Simulation summary

r2SCAN+rVV10 run on orthorhombic AlSb3O6(010) surface (Cmc21) (remark: the crystal distorts in a learned potential) finished: semilocal electron affinity = 2.91 eV, semilocal ionisation energy = 6.31 eV
r²SCAN run on cubic BeO (F-43m) finished: depth of the self-trapped hole's level = 2.42 eV, hole self-trapping energy = 0.51 eV